Simulation summary

the gas-phase reaction ZrMe4 + H2S → ZrMe3(SH) + CH4 was studied in ωB97M-V//PBE0-D3(BJ) (remark: not checked against measurements), where its ΔH_rxn at 298 K equals -140.8 kJ/mol, its Gibbs free energy of reaction at 298 K and 1 bar equals -144 kJ/mol, its Gibbs free energy of reaction at 500 K and 1 bar equals -145 kJ/mol and its Gibbs free energy of reaction at 700 K and 1 bar equals -146 kJ/mol. An F atom (bonded to C, and to Ti of the surface; F-C 1.57 Å, F-surface Ti 2.10 Å; one of 2 alike) of intact adsorbed hexafluorobutadiene on bare C54-TiSi2(001) (coverage 0.64 per nm²) was studied in r2SCAN ΔSCF on r2SCAN+rVV10 geometries (remark: not checked against measurements; the thin slab distorts; the surface is metastable, as it has a lower form; at best metastable, as a reacted form is lower), where its F 1s XPS chemical shift from F in the 1.35 Å F–C bond of gas-phase C4F6 (work function of the adsorbate-free surface added) equals -4.31 eV, its initial-state part of the F 1s shift (relative to F bonded to C in gaseous C4F6, 1.35 Å from its heavy neighbour, after adding the adsorbate-free surface's work function) equals -0.27 eV and its final-state (screening) part of the F 1s shift (relative to F bonded to C in gaseous C4F6, 1.35 Å from its heavy neighbour, after adding the adsorbate-free surface's work function) equals -4.04 eV. Ta on W's site in 2H-WS2 (P63/mmc) was studied in DD-RSH-CAM (remark: spin-orbit coupling matters here, and is left out; may be too deep; less sure for a partly filled d or f shell; this method missed its lab check), where its trap level E_t − E_v (0/1-) equals 0.17 eV and its trap depth E_c − E_t (0/1-) equals 1.45 eV. Within DFT (PBEsol), Li2PtSb (F-43m) (r2SCAN structure) is found to have a product of bulk resistivity and electron mean free path, ρ₀λ, for constant mean free path of 11.6 ×10⁻¹⁶ Ω m². The recoil ejection of SiF from the surface of Si0.5Ge0.5(100)-(2×1), with one H on each dimer atom, then modified (H replaced by F: 3.3 per nm²) (kick along the outward normal to the group SiF as a whole, which has 3 Si-Ge bonds to the surface and whose Si lies 1.52 Å below the highest atom, 1.22 nm² cell at 0 K) was studied in r2SCAN molecular dynamics (remark: not checked against measurements), where its estimated outward translational kinetic energy of emitted SiF far from the surface, given a recoil of 7.502 eV equals 0.14 eV and its estimated outward translational kinetic energy of emitted SiF far from the surface, given a recoil of 8.494 eV equals 1.50 eV. the initially bare bixbyite In2O3(111) surface at an adsorbed HF coverage of 5.1 nm⁻² (1.78 nm² cell) was studied in HSE06//r2SCAN+rVV10 (remark: a rebuilt layer, which a real surface needn't reach), where its vacuum-referenced VBM of the slab's upper half equals -7.70 eV and its conduction band edge of the slab's upper half on the absolute (vacuum) scale equals -4.83 eV. Within PBEsol (partly with r2SCAN force constants) + T-matrix and Boltzmann transport, a Ga-on-Be substitution in wurtzite beryllia (P63mc) (charge +1, no free-carrier scattering, 1e20 defects/cm³, averaged over directions) (remark: the same calculation in r2SCAN missed its lab check on dopants that give free carriers; the defect's scattering is probably a little low) is found to have a relative lowering of the 300 K lattice thermal conductivity of 51 % and a defect-induced thermal resistivity at 300 K of 2.8 m K/kW. Within optB88-vdW//rev-vdW-DF2, chlorine-assisted abstraction CH3OH* + Cl* → CH3O* + HCl* on Rh(111) precovered with 6.0 Cl per nm² (1.01 nm² cell) (remark: the same calculation in rev-vdW-DF2 missed its lab check on clean surfaces' barriers; the clean surface's value is doubtful) is found to have an E_TS(covered) − E_TS(clean), both relative to the gas phase of 0.47 eV. Within r2SCAN meta-GGA, an unsupported (112) film with a thickness of 0.68 nm, made of niobium monoarsenide (NbAs) (I41md) (6 atomic layers, unlike faces with the top one Nb-terminated) (remark: this method missed its lab check on elements' work functions; magnetic here, unlike the bulk, perhaps spuriously; counted from a Fermi level inside its gap) is found to have an average work function of the top and bottom surfaces of 4.20 eV. Within r2SCAN+rVV10, the etch step (*O)3SnF + HF(g) + H2O(g) → (*O)2SnF2···*OH + H2O(g) (HF adding across the Sn-O back bond, with H2O as the proton's relay; Sn in place of the reacting Si atom) on α-cristobalite SiO2(101) at a single-silanol coverage of 4.9 groups/nm² (1.63 nm² cell) is found to have a post-reaction outward dipole of the simulation cell minus that of the pre-reaction surface (any gas-phase product excluded) of -0.18 e Å. Within rev-vdW-DF2, the decomposition of adsorbed SiClN(CH3)2 to adsorbed SiN(CH3)2 and adsorbed Cl on the silicon-terminated (10-11) face of hexagonal MoSi2 (remark: this method missed its lab check) is found to have an activation energy from the adsorbed reactant of 0.56 eV. Within r2SCAN meta-GGA, an O atom (neighbours Zn at 1.92 Å (which has 5 O), Zn at 1.93 Å (4 O), Zn at 1.95 Å (4 O), Zn at 2.06 Å (5 O)) in a-In-Zn-O (cation ratio In:Zn = 1:5) (defect-free, quenched sample 1) (remark: not checked against measurements; a learned potential made the glass) is found to have an initial-state contribution to the O 1s binding energy shift from the average over O atoms in the defect-free film of -0.63 eV.